DFT results

V-Co-Al compound V2CoAl in Immm, orthorhombic by PET-OMat-S (machine-learned potential) → lowest ω_opt(Γ) (< 0 if imaginary) 185.1 1/cm
Ag-Ni-Al compound Ag2NiAl3 in P3m1, trigonal by EAM (force field) (remark: doubtful: it relaxed to a cell whose proportions differ from the given one's by over 8%) → lowest ω_opt(Γ) (< 0 if imaginary) 36.12 1/cm
ZrTiO4 in I41md, at 12 GPa by PBEsol (remark: doubtful) → lowest ω_opt(Γ) (< 0 if imaginary) 18.68 1/cm
FeRuO4 (iron ruthenium oxide) in Imm2, orthorhombic by CHGNet 0.3.0 (machine-learned potential) → lowest ω_opt(Γ) (< 0 if imaginary) 102.2 1/cm
BaSrAgAs (barium strontium silver arsenide) in F-43m, cubic by AM05 → lowest ω_opt(Γ) (< 0 if imaginary) 81.86 1/cm
Mo-Rh compound Mo3Rh in Pm-3n, cubic by PET-OMat-S (machine-learned potential) → lowest ω_opt(Γ) (< 0 if imaginary) 113.1 1/cm
C24H16 in P21, monoclinic, at 4 GPa by rVV10 → lowest ω_opt(Γ) (< 0 if imaginary) 38.19 1/cm
Cu2SrSe2 (copper strontium selenide) in P-3m1, trigonal by r2SCAN → lowest ω_opt(Γ) (< 0 if imaginary) 42.96 1/cm
C4H10Se in P21 by r2SCAN+D3(BJ) → lowest ω_opt(Γ) (< 0 if imaginary) 32.75 1/cm
ScBi2Se4 (scandium bismuth selenide) in R-3m, rhombohedral by GFN1-xTB (tight binding) (remark: doubtful: it relaxed to a cell whose proportions differ from the given one's by over 8%) → lowest ω_opt(Γ) (< 0 if imaginary) 32.95 1/cm
HfTiZr4Si4 (hafnium titanium zirconium silicide) in P4/m, tetragonal by PBEsol → lowest ω_opt(Γ) (< 0 if imaginary) 110.5 1/cm
urea (CH4N2O) in P-421m, at 4 GPa by CHGNet 0.3.0+D3(BJ) (machine-learned potential) → lowest ω_opt(Γ) (< 0 if imaginary) -90.69 1/cm
Ba4Au2O in P21/m by MACE-MPA-0 (machine-learned potential) → lowest ω_opt(Γ) (< 0 if imaginary) 10.17 1/cm
Li2HgSnS2Se2 in Fmm2 by LDA → lowest ω_opt(Γ) (< 0 if imaginary) 39.03 1/cm
Zn2GaBiO6 (zinc gallium bismuth oxide) in R3, rhombohedral by MACE-MPA-0 (machine-learned potential) → lowest ω_opt(Γ) (< 0 if imaginary) 103.4 1/cm
Pb2ZnS3 (lead zinc sulfide) in I4/mmm, tetragonal by MACE-MPA-0 (machine-learned potential) → lowest ω_opt(Γ) (< 0 if imaginary) -135.8 1/cm